DFT results

| Formula | Space group | System | Functional | Remark | Result |
|---|---|---|---|---|---|
| Sc2SeO | R-3m | - | HISS | doubtful | calculated band gap 0.27 eV |
| Ba2TiTaO6 | Fm-3m | - | PET-OMAD-S (machine-learned potential) | - | bulk modulus 169 GPa |
| BaO3 | Aea2 | pressurized to 7.5 GPa | HSE06 | - | lowest optical phonon at the zone centre (negative if imaginary) -29.68 cm⁻¹ |
| Rb4AuI3 | Cmmm | - | r2SCAN | - | longest distance from Au to its first shell of neighbours 3.591 Å |
| Ti3Fe2In | P4/mmm | - | N12 | - | density of states within about 0.4 eV of the Fermi level 0.745 states/eV per atom |
| NiSn2 | Fm-3m | - | PBEsol | - | elastic Debye temperature 253.9 K |
| HfRhCuAl | F-43m | - | PBEsol | - | density of states within about 0.2 eV of the Fermi level 0.588 states/eV per atom; mean Fermi velocity 4.196 10⁵ m/s; shear modulus (Hill average) 41.25 GPa; Young's modulus (Hill average) 114.7 GPa; elastic constant C11 208.9 GPa; elastic constant C12 155.4 GPa |
| Mg4S2SeTe | Cm | - | PBEsol | - | mean distance from the Mg site to its 6 nearest neighbours 2.728 Å |
| TlSeO3F | P2_1/m | - | LDA | - | hole mass (harmonic mean over directions) 1.479 m_e |
| La2Ag2SiGa | P3m1 | - | r2SCAN | - | density of states within about 0.2 eV of the Fermi level 0.747 states/eV per atom; Drude plasma energy (mean over directions) 2.688 eV; Drude plasma energy (in the basal plane) 3.043 eV; Drude plasma energy (along c) 1.777 eV; resistivity times mean free path, ρλ (mean over directions) 28.71 10⁻¹⁶ Ω m²; resistivity times mean free path, ρλ (in the basal plane) 22.35 10⁻¹⁶ Ω m² |
| BaMo2O4 | Imma | - | LDA+U | - | largest spin moment on one atom 2.524 μB |
| Sr2CdSe2F2 | P-4m2 | - | HSE06 | - | calculated band gap 2.95 eV |
| Cu5Sn | R32 | - | r2SCAN | - | volume 13.1 Å³/atom |
| Hf2Co3Al | R-3m | - | TPSS | doubtful: it includes the strain energy of another functional's geometry | formation energy -0.47 eV/atom |
| ScCuSn | P6_3mc | - | LDA | - | density of states within about 0.2 eV of the Fermi level 0.203 states/eV per atom |
| CdHgZn2S4 | I-4 | - | TASK | - | electron effective mass 0.21 m_e |